According to HSE06@PBE, ordered In0.25Ga0.75Te0.5Se0.5 (P3m1) (+1% uniaxial strain along [0001]) (remark: doubtful: the step to a band edge, which was taken from another method's bands, may not hold here) has a theoretical E_gap of 0.26 eV. According to PBE, ZnSiN2 (R3m) (-3% biaxial strain in the (0001) plane) has a cell length a of 2.993 Å, a c-axis lattice parameter of 15.92 Å, a density of 4.900 g/cm^3, a mean nearest-neighbour (NN) spacing of 1.771 Å, a smallest first-neighbour distance of zinc of 1.936 Å and a longest Zn–X distance (X = first-shell neighbor) of 2.117 Å. At the LAK level, Ba2YCu3O8 (P4/mmm) (at 8 GPa) shows a theoretical E_gap of 0.00 eV. According to PET-OMat-S (machine-learned potential), InGaN2 (P3m1) has a cell volume per atom of 13.9 Å³/atom. At the PBE+D3(BJ) level, Cd4Hg2S3Se3 (P3m1) (remark: doubtful: it includes the strain energy of another functional's geometry) shows a ΔHf of -0.47 eV/atom. At the PBEsol level, CoAgGe2 (Pmn21) (at 4.5 GPa) shows a longest Ag–X distance (X = first-shell neighbor) of 2.809 Å and a dilatation ΔV/V of -3.331 %. According to PBE, wurtzite Si0.5Ge0.5 (P63mc) (-3% uniaxial strain along [11-20]) has an average Poisson strain of 0.507 %. According to AM05, ordered Ge0.5625Si0.4375 (Cm) has a theoretical minimum direct band gap of 0.559 eV. According to PBE, CsAuSe (Cmcm) (+2.4% uniaxial strain along [100]) (remark: without LO-TO splitting) has a highest phonon wavenumber at q = 0 (without LO–TO splitting) of 222 1/cm. At the r2SCAN level, hematite (Fe2O3) (+3% biaxial strain in the (0001) plane) (remark: doubtful: the run may have ended in a false, metastable or unconverged electronic or spin state) shows an effective mass of electrons of 3.84 m_0. At the PBE level, ZnCu2 (I4/mmm) (+1% biaxial strain in the (001) plane) shows a softest optical mode frequency at q = 0 (negative if unstable) of 175.7 1/cm. According to PET-OMat-S (machine-learned potential), TiWIn6 (C2/m) (remark: without LO-TO splitting) has a highest phonon wavenumber at q = 0 (without LO–TO splitting) of 176 1/cm. At the PBEsol level, LiAuSb (P-43m) (remark: doubtful: it includes the strain energy of another functional's geometry) shows a ΔE relative to the F-43m configuration of 96.47 meV/atom. At the PBE level, La2FeAlO6 (P4/mmm) (at 3 GPa) shows a density of states within about 0.2 eV of the Fermi energy of 0.260 states/eV per atom and a spin polarization near EF of -57.01 %. At the PBEsol level, CaAl2ZrO6 (P4/mmm) shows a density of 4.805 g/cm^3, a mean nearest-neighbour (NN) spacing of 1.967 Å, a cell length a of 3.640 Å, a c-axis lattice parameter of 7.338 Å and an average distance from the Ca site to its 12 nearest neighbors of 2.683 Å. According to PBE, Mg6CdFeO8 (P4/mmm) has a cell volume per atom of 10.4 Å³/atom. According to SevenNet-0 (machine-learned potential), AuAg2Cl3 (Cmcm) (remark: doubtful: it relaxed to a cell whose proportions differ from the given one's by over 8%) has a cell volume per atom of 23.3 Å³/atom. According to SCAN, In2Ga2N3As (Pm) (+1.5% uniaxial strain along [100]) has a cell volume per atom of 16.0 Å³/atom. At the PBEsol level, ordered Al0.25Sc0.5Ga0.25N (C2/m) shows a density of 5.020 g/cm^3, a mean nearest-neighbour (NN) spacing of 2.122 Å, a cell length a of 9.985 Å, a cell parameter along the b axis of 3.071 Å, a c-axis lattice parameter of 5.320 Å and a cell angle beta (conventional cell) of 100.3 deg. At the PBE level, BiSbS3 (Cc) shows a density of 4.833 g/cm^3, a mean nearest-neighbour (NN) spacing of 2.543 Å, a cell length a of 10.43 Å, a cell parameter along the b axis of 8.298 Å, a c-axis lattice parameter of 6.982 Å and a cell angle beta (conventional cell) of 103.9 deg. According to r2SCAN, a sheet of H2FeO2 (-0.5% biaxial strain in its plane) has a max. atomic spin moment ms of 3.671 Bohr magnetons. According to PBE, trirutile Li2TiF6 (-0.5% uniaxial strain along [100]) has a theoretical minimum direct band gap of 4.515 eV. At the TPSS level, Hf2MoCN2 (P-3m1) shows a density of states within about 0.2 eV of the Fermi energy of 0.381 states/eV per atom. According to optB88-vdW, In4Se3S (P3m1) has a ΔHf of -0.59 eV/atom.